DFT results

Crystal  Space group  Case  Functional  Remark  Electronic DOS in a window of about ±0.4 eV centered on the Fermi energy [states/eV per atom]
Mo2N4TaW  C2, no. 5  -  LAK  -  0.504
purple plague (AuAl2)  -  -  LDA  -  0.295
Ba2Mg3AlGe4  P-4m2  As substituting for Ge (site 1 of 3), 5% As  r2SCAN+D3(BJ)-ATM+SOC  doubtful: the cells may differ in a second way, such as a distortion that only some of them made, so their differences needn't come from the stated change  0.191
Mg2YCu2Ge2  R-3m  Si substituting for Ge, 1 in 14  r2SCAN+rVV10+SOC  -  0.189
enargite-type Cu3S4Sb  -  -  r2SCAN+D3(BJ)  -  0.207
C2HfNTi2  I4mm, no. 107  -  AM05  -  0.266
LaRuNAs  P4/nmm  -  PBEsol  -  0.443
rock-salt NbC  Fm-3m  -  optB88-vdW  -  0.380
IrOSc3  Cmcm, no. 63  selenium at the oxygen position, 1 in 6  HSE06  -  0.492
CHf3N4Zr2  R3m, no. 160  neutral nitrogen vacancy (site 2 of 4), 30-atom cell  r2SCAN+D3(BJ)-ATM  -  0.280
RhZn7  Fm-3m  neutral Zn vacancy (next to 12 Zn), 32-atom cell  r2SCAN  -  0.344
Rh3Sn  Pm-3m, no. 221  zinc at the tin position, 1 in 8  r2SCAN  -  0.982